{"formula": "Ga3AlSbAs3", "sg": "Cm", "xc": "PET-OMAD-S (machine-learned potential)", "heat of formation [eV/atom]": -0.27}
{"formula": "Mg2HfGeO6", "sg": "R3", "xc": "PBE", "volumetric mass density [g/cm³]": 6.022, "mean distance to the closest neighbouring atom [Å]": 1.980, "a-axis length [Å]": 5.193, "c-axis length [Å]": 14.02, "Hf-site bond length averaged over the 6 nearest neighbours [Å]": 2.106}
{"formula": "VMoN2", "sg": "P3m1", "xc": "LDA", "heat of formation [eV/atom]": -1.20}
{"formula": "BaSrScNbO6", "sg": "P4/nmm", "case": "-3.6% axial strain in the [110] direction", "xc": "PBE", "calculated E_g (direct) [eV]": 0.699}
{"formula": "MgAg6", "sg": "I4/mmm", "case": "-1% axial strain in the [100] direction", "xc": "PBEsol", "calculated band gap [eV]": 0.00}
{"formula": "TlBiSe2", "sg": "R-3m", "case": "+2.4% biaxial strain in the (0001) plane", "xc": "PET-OMAD-S (machine-learned potential)", "E_strain [meV/atom]": 4.926, "⟨σ_∥⟩ (tension positive) [GPa]": 1.126}
{"formula": "Cd2HgBr3I3", "sg": "I-4m2", "case": "at 1 GPa", "xc": "PW91", "remark": "doubtful", "electronic DOS in a window of about ±0.2 eV centered on the Fermi energy [states/eV per atom]": 0.037}
{"formula": "HfSnO4", "sg": "P21/m", "case": "+0.5% biaxial strain in the (010) plane", "xc": "PBEsol", "electron effective mass m* [m_0]": 0.41}